First-principles data

With r2SCAN, we obtain for a Ga atom (bonded to 4 O; 3.47 Å from the defect) at an O vacancy (charge 0; the missing O was bonded to 3 Ga; nearest metals Ga at 1.2 Å, Ga at 1.7 Å, Ga at 2.6 Å, Ga at 3.1 Å and Ga at 3.1 Å) in amorphous gallium-zinc oxide (5:1 Ga:Zn) (remark: not checked against measurements; a learned potential made the glass; includes a lasting rearrangement of the glass; with the core hole its sign may differ) a Ga 1s binding energy shift in the initial-state approximation, relative to the Ga mean in the pristine film of -0.56 eV and an initial-state Ga 1s core-level binding energy shift relative to the same atom in the defect-free structure of 0.00 eV.
Calculations on a Ga atom (bonded to 4 O; to 5 O without the defect; 3.95 Å from the defect) at an O vacancy holding one H (charge +1; as H on metal; the missing O was bonded to 1 In and 2 Ga; nearest metals Ga at 1.7 Å, Ga at 1.8 Å, In at 2.6 Å, Ga at 3.3 Å and In at 3.7 Å) in amorphous indium-gallium oxide (1:5 In:Ga) with r2SCAN (remark: not checked against measurements; a learned potential made the glass; without the cell's charged background, about 0.2 eV higher per unit of positive charge; with the core hole its sign may differ) yield a Ga 1s binding energy shift in the initial-state approximation, relative to the Ga mean in the pristine film of 0.44 eV and an initial-state Ga 1s core-level binding energy shift relative to the same atom in the defect-free structure of 0.46 eV.
Calculations on a Ga atom (bonded to 5 O; 3.72 Å from the defect) at an O vacancy holding one H (charge -1; as H on metal; the missing O was bonded to 2 In and 2 Ga; nearest metals In at 1.8 Å, Ga at 2.0 Å, In at 2.1 Å, Ga at 2.5 Å and Ga at 3.7 Å) in amorphous indium-gallium oxide (1:2 In:Ga) with r2SCAN (remark: not checked against measurements; a learned potential made the glass; metals trap two of the electrons, and in HSE06 such forms are almost never as stable as charge +1; without the cell's charged background, about 0.2 eV higher per unit of positive charge; with the core hole its sign may differ) yield a Ga 1s binding energy shift in the initial-state approximation, relative to the Ga mean in the pristine film of -0.21 eV and an initial-state Ga 1s core-level binding energy shift relative to the same atom in the defect-free structure of -0.15 eV.
Calculations on a Ga atom (bonded to 4 O; 2.58 Å from the defect) at an O vacancy (charge +2; the missing O was bonded to 1 In and 2 Ga; nearest metals In at 1.9 Å, Ga at 2.5 Å, Ga at 2.6 Å, Ga at 3.0 Å and Ga at 3.3 Å) in amorphous In-Ga-Zn oxide (In:Ga:Zn = 2:3:1) with r2SCAN (remark: not checked against measurements; a learned potential made the glass; without the cell's charged background, about 0.2 eV higher per unit of positive charge; with the core hole its sign may differ) yield a Ga 1s binding energy shift in the initial-state approximation, relative to the Ga mean in the pristine film of -0.07 eV and an initial-state Ga 1s core-level binding energy shift relative to the same atom in the defect-free structure of 0.03 eV.